First-principles data

Task: estimate the DFT-PBEsol result for Ta-site Au impurity at the mixed dislocation (b = 1/2⟨111⟩, character angle 71°) in elemental tantalum (Ta) [Im-3m, no. 229] (b = 1/2⟨111⟩, ξ ∥ ⟨111⟩, (110) glide plane, defect repeated periodically every 8.5 Å along the line).
Answer: distance from Au to its nearest atom (at the core) 2.63 Å, Löwdin charge of Au (at the core) 0.75 e, distance of its best site from the core's centre 1.4 Å and excess Voronoi volume of its best site in the clean core -4.4 %

Q: What does LAK on r2SCAN geometries give for an O atom (bonded to 2 Ga and 1 Zn; 3.81 Å from the defect) (the lower in coupling of 2 such) at an O vacancy with one H 3.8 Å away (charge -1; as H on metal; the missing O was bonded to 3 Ga; the metals nearest to the vacant site are Ga at 1.4 Å, In at 2.1 Å, Zn at 2.4 Å, Ga at 3.3 Å and Ga at 3.4 Å) in amorphous oxide with a metal composition of In:Ga:Zn = 1:3:2 (remark: such values missed their lab check; a learned potential made the glass; metals trap two of the electrons, and in HSE06 such forms are almost never as stable as charge +1)?
A: The quadrupole coupling C_Q of ¹⁷O is -5.95 MHz.

Task: estimate the DFT-r2SCAN result for Zn replacing Ge at the 90° Lomer dislocation in germanium (Ge) [Fd-3m, no. 227] (Burgers vector 1/2⟨110⟩, line along ⟨110⟩, glide plane (001), core structure: 5/7 ring, one defect per 16.1 Å of line) (remark: the crystal between the cell's cores is strongly sheared).
Answer: distance from Zn to its nearest atom (at the core, charge -2) 2.48 Å, Löwdin charge of Zn (at the core, charge -2) 1.21 e, distance of its best site from the core's centre (charge -2) 2.8 Å and excess Voronoi volume of its best site in the clean core (charge -2) 22.3 %

Q: What does a collision-limit estimate on PBE0-D3(BJ) give for the gas-phase reaction W(CO)5(PH3) → W(CO)5 + PH3 (remark: not checked against measurements)?
A: The log10 of an upper bound on the high-pressure rate constant in s⁻¹ (200 °C) is -1.1, the log10 of an upper bound on the high-pressure rate constant in s⁻¹ (300 °C) is 2.2 and the log10 of an upper bound on the high-pressure rate constant in s⁻¹ (400 °C) is 4.5.

Q: What does DFT-PBEsol give for Sb diffusing along the (10-12)[1-210] STGB of hcp Ru (remark: the same calculation in r2SCAN missed its lab check)?
A: The activation energy including any defect formation (along [1-210]) is 3.67 eV, the activation energy including any defect formation (along [10-1-1]) is 4.21 eV, the activation energy in the easiest direction minus the bulk's is -1.34 eV and the activation energy in the easiest direction minus the bulk's, plus the segregation energy is -1.76 eV.

Q: What does BEEF-vdW on rev-vdW-DF2 geometries give for an ordered monolayer of the sulfonic acid C10H5F17O3S (R-SO3H → RSO3* + ½ H2, R = 1H,1H,2H,2H-perfluorodecyl) on clean RuAl(110) surface (remark: this kind of calculation missed its lab check; r2SCAN+rVV10's magnetism here may be an artefact)?
A: The packing density with the lowest energy per molecule (out of 2.28, 2.66 and 3.19) is 3.19 molecules/nm².

Q: What does r2SCAN+rVV10//rev-vdW-DF2 give for the reaction Al(EtCp)(CH3)2* → Al(CH3)2* + (EtCp)* on Al/Co-terminated CoAl(110) (remark: the same calculation in rev-vdW-DF2 missed its lab check; an adsorbate's ring lies on the surface, and has nearly left its metal; the energy of spin polarization is rev-vdW-DF2's; only an estimate, as no saddle converged; the slab's lower magnetic state isn't used)?
A: The activation barrier from the adsorbed reactant is 0.33 eV.

Task: estimate the PBEsol on HSE06 geometries result for Sr on Zr's site next to a vacancy of O in monoclinic ZrO2 [P21/c] (charge +1, spin 1/2, on the O site with 3 Zr at a mean 2.09 Å, about C1 symmetry, nucleus: Zr with 7 O at 2.03 to 2.26 Å, 2.17 Å from the atom with the most spin) (remark: this charge is never the stable one).
Answer: quadrupole coupling eQVzz/h of ⁹¹Zr 13.4 MHz and net spin on the atom (in its Voronoi cell) -0.005 electrons